Simulation summary

Crystal, Space group, Case, Theory, Result
orthorhombic copper tin sulfide (Cu₂SnS₃), "Imm2, orthorhombic", ε_biax = -1% in the (001) plane, rSCAN, DOS near E_F (about ±0.2 eV) 0.039 states/eV per atom
GaAl3P3Sb, Cm, "-3% uniaxial strain along [010], other dimensions held", HSE06 hybrid DFT, mean nearest-neighbor separation 2.385 Å; shortest center-to-vertex distance in the Al coordination polyhedron 2.345 Å; d_max from Al to its first coordination shell 2.580 Å
HfPdAgCd, F-43m, -, DFT (PBEsol), calculated bandgap energy 0.0 eV
orthorhombic YPt₂Au₃ intermetallic, "Imm2, orthorhombic", -, HSE06 hybrid DFT, calculated bandgap energy 0.0 eV
monoclinic SrCa₃N₂Br₂, "Pm, monoclinic", -, DFT (PBEsol), mass per unit volume 3.928 g/cm³; mean nearest-neighbor separation 2.607 Å; lattice parameter a 6.453 Å; unit-cell parameter b 3.724 Å; unit cell dimension c 7.288 Å; β (conventional cell) 107.2 deg
tetragonal MgCdSi₂P₄, "I-4, tetragonal", "+2.4% equibiaxial strain in (001), other strain components zero", HSE06 hybrid DFT, "calculated minimum vertical band gap 2.085 eV; strain-induced change in total energy 13.32 meV atom⁻¹; average in-plane normal stress (+ tensile, − compressive) 4.021 GPa"
rhombohedral Pb₅Sn₃ intermetallic, "R3m, rhombohedral", -, AM05, DOS near E_F (about ±0.2 eV) 0.208 states/eV per atom
YMoN3, P21/m, -, r2SCAN meta-GGA, formation energy from the elements -1.1 eV atom⁻¹